Calculated properties

YSc2S3 [P-3m1] / HSE06 / calculated band-gap energy: 0.00 eV
Ta2WRu3 [Amm2] / LAK (remark: doubtful: it includes the strain energy of another functional's geometry) / ΔE$_{f}$: -0.07 eV/atom
zinc-blende beryllium selenide [No. 216], strained +1.5% in shear between [001] and [110] / WC / calculated band-gap energy: 2.46 eV [measured: unstrained BeSe (F-43m): band gap 4.2 eV]
NaC$_{2}$N$_{2}$Br [No. 12] / PBEsol / ΔE$_{f}$: 0.15 eV/atom